First-principles data

At the PW91 level, tetragonal Pb$_2$TiNbO$_6$ (lead titanium niobium oxide) (#123) shows a mean density of states in a window of roughly ±0.2 eV centred on E$_F$ of 0.258 states/eV per atom.

According to PET-OMat-S (machine-learned potential), tetragonal SrFeNO$_2$ (#123) has a bulk modulus K of 103 GPa.

At the PBE level, monoclinic ordered Mg$_{0.5}$Zn$_{0.5}$O (#6) (under biaxial strain of +2% in the (010) plane) shows a maximum distance from Zn to its first-shell neighbors of 2.043 angstrom and an out-of-plane strain normal to (010) of -1.821 %.

According to PET-OMat-S (machine-learned potential), trigonal FeRhAsBi (#156) (remark: not the ground state) has a lowest optical phonon frequency at Γ (imaginary shown as negative) of 104.1 cm⁻¹.

According to PBE+U, orthorhombic Co$_2$Te$_2$O$_9$ (#43) has a net magnetization of 0.2 μB per atom.

According to PET-OMAD-S (machine-learned potential), HfZrC2 (R-3m) has an atomic volume of 12 Å3/atom.

According to PBEsol, trigonal Mg$_2$Cd$_4$Se$_3$Te$_3$ (#156) (uniaxial strain ∥ [11$\bar{2}$0]: -2.4%, transverse dimensions constant) has a mean NN distance of 2.638 angstrom, a shortest Te–X distance (X in the first shell) of 2.725 angstrom and a maximum distance from Te to its first-shell neighbors of 2.788 angstrom.

According to LDA, hexagonal ScRuGe (scandium ruthenium germanide) (#189) (-3.6% biaxial (0001) strain at constant perpendicular cell length) has a mean density of states in a window of roughly ±0.2 eV centred on E$_F$ of 0.324 states/eV per atom, a strain-induced change in total energy of 59.83 meV atom⁻¹ and an average in-plane stress (tensile positive) of -18.58 GPa.

According to WC, rhombohedral Mo$_2$CoNiSi$_2$ (molybdenum cobalt nickel silicide) (#166) has a mean density of states in a window of roughly ±0.2 eV centred on E$_F$ of 0.895 states/eV per atom, a near-E$_F$ spin polarization of 18.84 % and a largest single-site spin moment (m$_{max}$) of 1.009 μ_B.

According to r2SCAN, a sheet of InSe (indium selenide) (uniaxial strain ε$_{yy}$ = -1.6%, y in-plane and ⊥ shortest lattice vector) has an IP of 6.3 eV.

According to PBE+D3(BJ), trigonal ordered SnS$_{1.5}$Se$_{0.5}$ (#156) has a bulk modulus K of 36 GPa.

At the HSE03 level, Rb4KNaAu2O2 (P4/mmm) (-1.5% biaxial strain in the (001) plane) shows a calculated band-gap energy of 1.1 eV.